Calculated properties

Formula, System, Functional, Remark, Quadrupole coupling C_Q of ¹⁷O [MHz]
a-In–Ga–Zn–O with cation ratio In:Ga:Zn = 1:4:1, "O atom (bonded to 3 Ga; 3.65 Å from the defect) at an O vacancy (charge +2; the missing O was bonded to 2 Ga and 1 Zn; nearest metals Ga at 1.6 Å, Ga at 2.4 Å, Zn at 2.7 Å, Ga at 3.0 Å and Ga at 3.5 Å)", LAK on r²SCAN geometries, such values missed their lab check; a learned potential made the glass; includes a lasting rearrangement of the glass, 5.05